DFT results

| Compound | Space group | Method | Result |
|---|---|---|---|
| CdCl2-type CdBr2 | R-3m | r2SCAN with spin–orbit coupling | valence-band spin splitting 0.00 meV; valence-band linear Rashba/Dresselhaus spin-splitting coefficient 0.00 eV Å; spin-splitting energy ΔE (CB) 0.00 meV; k-linear conduction-band spin-splitting coefficient 0.00 eV Å |
| C7H7NO3 | P-1 | r2SCAN with spin–orbit coupling | valence-band spin splitting 0.00 meV; valence-band linear Rashba/Dresselhaus spin-splitting coefficient 0.00 eV Å; spin-splitting energy ΔE (CB) 0.00 meV; k-linear conduction-band spin-splitting coefficient 0.00 eV Å |
| C4H18Ca2Cl4O8 | P21/c | r2SCAN with spin–orbit coupling | valence-band spin splitting 0.00 meV; valence-band linear Rashba/Dresselhaus spin-splitting coefficient 0.00 eV Å; spin-splitting energy ΔE (CB) 0.00 meV; k-linear conduction-band spin-splitting coefficient 0.00 eV Å |
| CoH6K2Li | P-3m1 | r2SCAN with spin–orbit coupling | valence-band spin splitting 0.00 meV; valence-band linear Rashba/Dresselhaus spin-splitting coefficient 0.00 eV Å; spin-splitting energy ΔE (CB) 0.00 meV; k-linear conduction-band spin-splitting coefficient 0.00 eV Å |
| Co4Ge4In2Sr | I-42m | r2SCAN with spin–orbit coupling | valence-band spin splitting 32 meV; valence-band linear Rashba/Dresselhaus spin-splitting coefficient 0.18 eV Å; spin-splitting energy ΔE (CB) 4 meV; k-linear conduction-band spin-splitting coefficient 0.10 eV Å |
| C8H8B2F4 | P21/c | r2SCAN with spin–orbit coupling | valence-band spin splitting 0.00 meV; valence-band linear Rashba/Dresselhaus spin-splitting coefficient 0.00 eV Å; spin-splitting energy ΔE (CB) 0.00 meV; k-linear conduction-band spin-splitting coefficient 0.00 eV Å |
| sodium monosulfide | P63/mmc | r2SCAN with spin–orbit coupling | valence-band spin splitting 0.00 meV; valence-band linear Rashba/Dresselhaus spin-splitting coefficient 0.00 eV Å; spin-splitting energy ΔE (CB) 0.00 meV; k-linear conduction-band spin-splitting coefficient 0.00 eV Å |
| La2Cu2O2TeS | P4mm | r2SCAN with spin–orbit coupling | valence-band spin splitting 0.00 meV; valence-band linear Rashba/Dresselhaus spin-splitting coefficient 0.06 eV Å; spin-splitting energy ΔE (CB) 0.00 meV |
| Au2Cu2Se7 | P-1 | r2SCAN with spin–orbit coupling | valence-band spin splitting 0.00 meV; valence-band linear Rashba/Dresselhaus spin-splitting coefficient 0.00 eV Å; spin-splitting energy ΔE (CB) 0.00 meV; k-linear conduction-band spin-splitting coefficient 0.00 eV Å |
| C4N5Rb | P21/c | r2SCAN with spin–orbit coupling | valence-band spin splitting 0.00 meV; valence-band linear Rashba/Dresselhaus spin-splitting coefficient 0.00 eV Å; spin-splitting energy ΔE (CB) 0.00 meV; k-linear conduction-band spin-splitting coefficient 0.00 eV Å |
| F6InSc | R-3 | r2SCAN with spin–orbit coupling | valence-band spin splitting 0.00 meV; valence-band linear Rashba/Dresselhaus spin-splitting coefficient 0.00 eV Å; spin-splitting energy ΔE (CB) 0.00 meV; k-linear conduction-band spin-splitting coefficient 0.00 eV Å |
| AcK3La2Te6 | C2/m | r2SCAN with spin–orbit coupling | valence-band spin splitting 0.00 meV; valence-band linear Rashba/Dresselhaus spin-splitting coefficient 0.00 eV Å; spin-splitting energy ΔE (CB) 0.00 meV; k-linear conduction-band spin-splitting coefficient 0.00 eV Å |
| Ca3O4Zn | Pmn21 | r2SCAN with spin–orbit coupling | valence-band spin splitting 0.00 meV; spin-splitting energy ΔE (CB) 0.00 meV |
| C8H13NO5S | Cmc21 | r2SCAN with spin–orbit coupling | valence-band spin splitting 0.00 meV; spin-splitting energy ΔE (CB) 0.00 meV |
| K2ZrSe2S | C2/c | r2SCAN with spin–orbit coupling | valence-band spin splitting 0.00 meV; valence-band linear Rashba/Dresselhaus spin-splitting coefficient 0.00 eV Å; spin-splitting energy ΔE (CB) 0.00 meV; k-linear conduction-band spin-splitting coefficient 0.00 eV Å |
| Cl8Pb2Th | Cm | r2SCAN with spin–orbit coupling | valence-band spin splitting 3 meV; spin-splitting energy ΔE (CB) 61 meV |